Formula	Space group	System	Theory	Remark	Result
gas-phase reaction [In(OiPr)]2 → 2 In(OiPr)	-	-	PBE0-D3(BJ)	not checked against measurements	dissociation enthalpy at 298 K 148.8 kJ mol⁻¹; ΔS(298 K, 1 bar) for the reaction 202 J/(mol K)
the reaction RhCl(PF3)2(g) + O2(g) → Rh(s) + 2 POF3(g) + 1/2 Cl2(g)	-	-	rev-vdW-DF2	this method missed its lab check, putting depositions too far uphill	reaction energy (electronic) -4.79 eV; Gibbs free energy of reaction at 200 °C and 1 bar partial pressure of each gas -4.89 eV; Gibbs free energy of reaction at 300 °C and 1 bar partial pressure of each gas -4.90 eV; Gibbs free energy of reaction at 400 °C and 1 bar partial pressure of each gas -4.92 eV
a-InGaZnO₄	-	O atom (bonded to 2 Ga and 1 Zn; 2.88 Å from the defect) at interstitial H (charge -1; as H on metal; nearest metals In at 2.1 Å, In at 2.1 Å, Zn at 2.7 Å, Ga at 2.7 Å and In at 2.7 Å)	r2SCAN meta-GGA	not checked against measurements; a learned potential made the glass; usually not the lowest form at this charge; without the cell's charged background, about 0.2 eV higher per unit of positive charge; with the core hole its sign may differ	initial-state O 1s core-level binding energy shift relative to the O average in the defect-free film -0.30 eV; ΔEB(O 1s, initial state) with respect to the same site in the defect-free cell 0.01 eV
p-OSG (SiCOH) with 2 CH3 per 3 Si (cell composition Si₂₇C₁₈O₄₅H₅₄)	-	one Xe atom, one amorphous cell, at the diffusion path's bottleneck, nearest atom 2.52 Å from its center in the gas-free matrix, minimum penetrant–matrix distance Xe–H 3.04 Å	PBE0-D3(BJ) on r2SCAN+rVV10 geometries	not checked against measurements; the glass is a bond-switching model; the top is approximate, as no saddle converged	permeation activation energy EP (maximum along the most favorable pathway through the glass, measured from the free gas) -0.18 eV; energy barrier for diffusion along the easiest path through the glass (highest point minus lowest-energy site) 0.10 eV
gas-phase dissociative electron attachment e⁻ + MoCl3(PMe3) → MoCl3⁻ + PMe3	-	-	ωB97M-V//ωB97X-D3(BJ)	not checked against measurements; a ground state's spin is unsure	thermochemical threshold at 0 K -1.07 eV
diffusion of the pair of substitutional As and a vacancy on Si sites in bulk diamond-cubic Si	-	q = 0 e	HSE06 hybrid DFT	not checked against measurements	migration energy 1.17 eV
Ru_3 on clean TaC(100)	-	best structure from the search, no reaction with the substrate	RPBE	the same calculation in r2SCAN+rVV10 missed its lab check	binding energy per atom relative to isolated adatoms (positive = bound) 0.57 eV; binding energy of one atom to the rest of the adsorbed cluster, relative to an isolated adatom (positive if bound) 0.90 eV; per-atom energy with the bulk metal as zero 1.19 eV; mean adsorption energy per atom relative to free atoms (positive = exothermic) 4.79 eV
splitting of surface-bound CH₃CH₂OH into surface-bound CH₃CH₂O and H on the ruthenium (0001) surface already carrying 1.9 ethylcyclopentadienyl ligands per square nanometer	-	lateral cell area: 1.59 nm²	rev-vdW-DF2	this method missed its lab check on clean surfaces' barriers	activation energy (Ea) relative to the adsorbed reactant state 0.60 eV; activation barrier for the back reaction starting from separately adsorbed products 1.36 eV
dissociation of adsorbed H₂O into adsorbed OH and an adsorbed H atom on Si-terminated MnP-type RhSi(011) (axes b < a < c)	-	-	harmonic transition-state theory on rev-vdW-DF2	this method missed its lab check on barriers	log₁₀ of the forward rate constant kf (s⁻¹) at 200 °C 10.6; log₁₀ of the forward rate constant kf (s⁻¹) at 300 °C 10.9; log₁₀ of the forward rate constant kf (s⁻¹) at 400 °C 11.1; log10 of the reverse rate constant in s⁻¹ at 300 °C, per site at unit coverages 3.0; log10 of the probability of reaction per surface impingement from the gas at 300 °C -0.1
[SiO₂(OH)₂]²⁻(aq) + C₄H₆O₆(aq) ⇌ [Si(C₄H₃O₆)(OH)₃]²⁻(aq) + H₂O	-	ligand, in any protonation state: L-tartrate	r2SCAN-D4/SMD//B3LYP-D4 with no outer waters	not checked against measurements, and ωB97M-V/SMD's mean absolute error on binding constants is 8.1 log units	log10(Keq) at T = 25 °C 30.6
La–Sc co-doped polar o-phase HfO₂ (Pca2_1) with La on 6.25% and Sc on 6.25% of cation sites, compensated by vacancies on 3.12% of O sites	-	unstressed, one Hf₂₈La₂Sc₂O₆₂ SQS, +P to −P along the lowest unconstrained path located, 32 f.u. switched	r2SCAN+rVV10	not checked against measurements	ferroelectric switching barrier 39.5 meV per formula unit
Ag(100) + 9.0 Br/nm² (adsorbed on the bare surface)	-	reaction 1/2 Br2(g) → Br(surface), A = 1.33 nm² per surface cell	rev-vdW-DF2//r2SCAN+rVV10	r2SCAN+rVV10 missed its lab check; a rebuilt layer, which a real surface needn't reach	average reaction energy from zero to this coverage -1.31 eV; avg. reaction energy, initial coverage 6.0 nm⁻², final coverage as stated -0.54 eV
initially bare anatase TiO2(101), after replacing 3.4 O per nm² by S	-	reaction O(surface) + 1/2 S2(g) → S(surface) + 1/2 O2(g), A = 1.16 nm² per surface cell	HSE06//r2SCAN+rVV10	not checked against measurements	average reaction energy from zero to this coverage 1.92 eV
Mo_Te–V_Te complex with the vacancy across the layer in free-standing monolayer 2H-MoTe₂	-	-	r2SCAN+rVV10	such values missed their lab check	E(+/2+) - E_VBM -0.53 eV; E_CBM - E(+/2+) 1.70 eV; ε(+2/+1) vs. vacuum -5.61 eV; E(0/+) - E_VBM 0.14 eV; E_CBM - E(0/+) 1.03 eV; ε(+1/0) vs. vacuum -4.93 eV
amorphous In-Ga oxide (In:Ga = 1:5)	-	O atom (bonded to 1 In and 2 Ga at 1.84 to 2.17 Å), defect-free, quenched sample 1	HSE06 on r2SCAN geometries	such values missed their lab check; a learned potential made the glass	¹⁷O quadrupole coupling constant (C_Q) 5.89 MHz
gas-phase dissociation MgH(vinyl) → Mg(vinyl) + H	-	-	CCSD(T)//ωB97X-D3(BJ)	not checked against measurements	BDE at 0 K 2.99 eV
monoclinic ZrO₂	P2₁/c	Al_Zr–V_O, ground-state structure at each charge state q	HSE06 hybrid DFT	its two charges lie on unlike sites or axes; not checked against measurements	E(−/0) - E_VBM 4.56 eV; pressure coefficient of ε(0/-1) − EV -9 meV/GPa; pressure dependence of the (0/-1) level depth below EC, d(EC − ET)/dP 6 meV/GPa
gas-phase dissociative ionization e⁻ + Zn(OiPr) → Zn⁺ + OiPr + 2 e⁻	-	-	ωB97M-V//ωB97X-D3(BJ)	not checked against measurements	thermochemical threshold at 0 K 10.63 eV
interstitial oxygen in amorphous indium zinc oxide (In:Zn = 1:3)	-	at a site where it rests at charge 0 as a peroxide ion, with O bonded to Zn at 2.08 Å, In at 2.27 Å, and O bonded to Zn at 2.02 Å, Zn at 2.02 Å, Zn at 2.05 Å, Fermi level at the conduction band minimum, against ½O2	r2SCAN meta-GGA	a learned potential made the glass; not checked against measurements, and a related check on crystals missed; one site in one model; includes a lasting rearrangement of the glass	energy required to form the defect in charge state -2 -0.10 eV
Cu3Al	Pmmn	0.2 at.% excess Cu, with the a axis shorter than b	r2SCAN + transition-state theory with r2SCAN vibrations	this method missed its lab check on diffusion in compounds; leaves out a mechanism that could be faster; a lower path may exist	activation energy for net-transport (non-tracer) diffusion of whole formula units along the b axis at 300 °C 2.45 eV; lg(D∥b/(cm²/s)) for net, non-tracer transport of complete formula units, T = 100 °C -31.0; lg(D∥b/(cm²/s)) for net, non-tracer transport of complete formula units, T = 300 °C -20.7; lg(D∥b/(cm²/s)) for net, non-tracer transport of complete formula units, T = 400 °C -17.5; b-axis D0 of the net-transport diffusivity of complete formula units, not tracer 7 cm²/s; b-axis activation volume for net diffusive transport of whole formula units (not tracer diffusion) 0.94 atomic volumes
hydroxylated (1̄11) surface of monoclinic HfO₂ with 2.3 terminal and 2.3 bridging OH groups per nm²	-	I atom (in HfI3; bonded to Hf, and to Hf of the surface; one of 2 alike) of reacted HfI4 (split into HfI3 (on Hf and O) and I (on Hf)), coverage 0.76 × 10¹⁴ cm⁻²	r2SCAN ΔSCF on r2SCAN+rVV10 geometries	not checked against measurements; other products may be lower	EB(I 3d5/2) − EB(I 3d5/2, I bonded to Hf in HfI₄ gas) -1.86 eV; initial-state I 3d5/2 chemical shift referenced to Hf-bonded I in the free HfI₄ molecule -0.87 eV; final-state contribution to the I 3d5/2 core-level shift relative to I bonded to Hf in gas-phase HfI₄ -0.99 eV
vacancy-compensated Ba-doped ZrO₂ (monoclinic, P21/c) with 6.25% Ba on cation sites and 3.12% vacancies on O sites	-	in-plane lattice fixed to the polar phase's (001) plane at -2% biaxial strain, most stable orientation of this phase, one Zr₃₀Ba₂O₆₂ special quasirandom structure	r2SCAN meta-GGA	not checked against measurements	shortest pseudocubic lattice parameter 4.971 Å; bpc (apc ≤ bpc ≤ cpc) 5.224 Å; length of the longest pseudocubic cell edge 5.407 Å
clean W(110)	-	reaction Ru(tmm)(CO)3 → Ru(tmm)(CO)2* + CO* (Ru(tmm)(CO)3 = tricarbonyl(trimethylenemethane)ruthenium) at a full inhibitor layer of acetic acid (bound by AcOH → C2H3O2* + ½ H2; 7.4 per nm²), slab cell with a surface area of 1.48 nm²	rev-vdW-DF2//r2SCAN+rVV10	not checked against measurements; from a constrained structure, not a true saddle	TS energy relative to separated reactants 6.97 eV; activation barrier from the adsorbed state 7.28 eV; change in transition-state energy due to the inhibitor (inhibited − uninhibited, most favorable site on each) 11.89 eV
a-In–Ga–Zn–O with cation ratio In:Ga:Zn = 1:3:6	-	O atom (bonded to 1 In, 1 Ga and 2 Zn; 3.75 Å from the defect) at interstitial H (charge -1; as a hydroxyl; nearest metals Ga at 2.4 Å, Zn at 2.5 Å, Zn at 2.6 Å, Zn at 2.7 Å and Ga at 2.9 Å)	r2SCAN meta-GGA	not checked against measurements; a learned potential made the glass; metals trap two of the electrons, and in HSE06 such forms are almost never as stable as charge +1; includes a lasting rearrangement of the glass; without the cell's charged background, about 0.2 eV higher per unit of positive charge; with the core hole its sign may differ	initial-state O 1s core-level binding energy shift relative to the O average in the defect-free film 0.31 eV; ΔEB(O 1s, initial state) with respect to the same site in the defect-free cell 0.06 eV
the reaction MoCp(CO)(NO)* → MoCp(CO)* + NO* on Mo(111)	-	-	r2SCAN+rVV10//rev-vdW-DF2	the same calculation in rev-vdW-DF2 missed its lab check; the saddle has no imaginary mode on a rigid slab	activation energy (Ea) relative to the adsorbed reactant state 0.25 eV
sulfur substituted for silicon at the (112)[11̄0] symmetrical tilt grain boundary in C11b-structured MoSi₂	-	solute concentration at the boundary of 1 atom/0.82 nm²	DFT (PBEsol)	not checked against measurements	ΔW_sep per solute atom (Rice-Wang), solute at the most stable site of either fracture surface, negative for embrittlement -1.72 eV
A7 P	R-3m	r2SCAN structure	LAK + Boltzmann transport with a constant mean free path	the same calculation in r2SCAN missed its lab check; without dispersion, so weakly bound layers or chains may lie too far apart; the mean Hall coefficient's sign depends on the scattering that is assumed	ordinary RH at 295 K (H ∥ a, low-field limit, negative if electron-like) 27.5 ×10⁻¹⁰ m³/C; normal Hall coefficient at 295 K in a weak magnetic field parallel to c (negative for n-type conduction) -7.58 ×10⁻¹⁰ m³/C; 295 K ordinary Hall coeff. (low field, avg. over directions, − for electrons, + for holes) 15.8 ×10⁻¹⁰ m³/C
a shorted capacitor of polar (Pca21) ZrO2 (001) between N-ended WN(0001) electrodes	-	8 cation planes thick, NiAs-type WN strained to fit the film, abrupt single-domain model, polarization counted from cubic fluorite	LDA on r2SCAN+rVV10 geometries	not checked against measurements; the electrode is strained by up to 6.8%; an electrode reconstructed	out-of-plane E-field in the film (negative if depolarizing) 8.7 MV/cm
gas-phase dissociation PhNO2 → C6H4NO2 (SMILES O=[N+]([O-])c1[c]cccc1) + H	-	parent molecule: nitrobenzene	r2SCAN-D4//ωB97X-D3(BJ)	not checked against measurements	BDE at 0 K 4.68 eV
methyl-functionalized amorphous SiO₂ (model of SiOCH) with 2.8 Si-CH₃/nm² and 1.4 OH/nm²	-	reaction C-H* + RuO4 → C-(RuO4·H)* at a full inhibitor layer of methanesulfonic acid (bound by MeSO3H + OH* → CH3SO3* + H2O; 0.7 per nm²), slab cell with a surface area of 1.45 nm²	ωB97M-V//r2SCAN+rVV10	not checked against measurements; one patch of a glass that a learned potential made; the slab may have a lower form	TS energy relative to separated reactants 0.84 eV; activation barrier from the adsorbed state 1.30 eV; change in transition-state energy due to the inhibitor (inhibited − uninhibited, most favorable site on each) 0.05 eV; reaction energy to the adsorbed products, relative to the separated reactants -1.94 eV
amorphous Ga2O3	-	O atom (neighbours Ga at 1.90 Å (which has 5 O), Ga at 1.93 Å (5 O), Ga at 2.00 Å (5 O)), defect-free, quenched sample 1, 1 eV broadening, energy scale calibrated to ZnO's measured peak	LAK with a full core hole on r2SCAN geometries	such values missed their lab check; a learned potential made the glass	leading-edge position of the O K-edge XAS at σ_abs = 0.25 Mb 532.36 eV; center of gravity of the O K-edge absorption from 528 to 548 eV 538.64 eV; energy position of peak 1 of 4 in the O K-edge X-ray absorption near-edge structure 534.2 eV; photon energy of O K-edge absorption peak 2 of 4 538.4 eV; energy of the 3rd of 4 absorption maxima at the oxygen K edge 542.6 eV; O K-edge NEXAFS peak position (4th of 4) 547.2 eV
Cl_O in amorphous In-Ga-Zn-O (In:Ga:Zn = 4:2:3)	-	site: O, original coordination: 3 In (2.07, 2.10, 2.17 Å), Fermi level: CBM, reference states: ½Cl₂ and ½O₂	HISS	a learned potential made the glass; not checked against measurements; one site in one model; the ion has left its site, so it's more like an interstitial near a neutral vacancy	energy required to form the defect in charge state -1 2.45 eV